| Formula | Space group | System | Method | Electronic DOS in a window of about ±0.4 eV centered on the Fermi energy [states/eV per atom] |
|---|---|---|---|---|
| hexagonal Nb₂IrAl₃ | P6₃/mmc | - | r²SCAN | 0.511 |
| CaLaPd5As2 | P4/mmm | neutral Ca vacancy, 36-atom cell | HSE06 | 0.299 |
| hexagonal Sc₁₀Sb₃Te₃ | P6̄2m | substitutional iodine impurity at the tellurium site, 1 in every 6 substituted | HSE06 | 0.582 |
| monoclinic molybdenum diarsenide | C2/m | substitutional aluminum impurity at the molybdenum site, 1 in every 12 substituted | HSE06 | 0.252 |